First-principles data

Compound & System & Functional & Remark & Core-level O 1s binding energy (from the vacuum level of the adsorbate-free surface, calibrated to one measured line) [eV] & Core-level O 1s binding-energy shift (relative to the substrate's own line) [eV] \\
\hline
OH-terminated α-cristobalite SiO$_{2}$(101) bearing 4.9 single Si–OH groups per square nanometer & O atom (in C8H19N2OW; bonded to H and W; accepting an H bond from O, donating an H bond to O) of the adsorbed product of the step O-W(NtBu)2(NMe2)* + H2O → O-W(NtBu)2(OH)* + HNMe2 (earlier: W(NtBu)2(NMe2)2 binds at O-H and loses NMe2 as HNMe2), adsorbate coverage of 0.61 per nm² & PBEsol ΔSCF on r2SCAN+rVV10 geometries & its lab check passed, but had no case like this; the product may have lower forms & 537.61 & -0.34 \\